compound  case  method  remark  shortest W-Ta distance from the solute [angstrom]  shortest W-Al distance from the solute [angstrom]  shortest W-Sc distance from the solute [angstrom]  shortest W-N distance from the solute [angstrom]  volume of the Voronoi polyhedron around the W solute [Å3]
W substituting for Al at the Al3Sc(111)/Ta-terminated WC-type TaN(0001) coincidence interface  minimum-energy site, areal solute density 1/0.87 nm⁻², commensurate 1:4 surface cells, θ = 0°, ε(TaN) = -1.6%, -1.6%  r2SCAN  an idealized interface, with no sites tried inside the TaN  2.76  2.83  2.95  3.65  17.0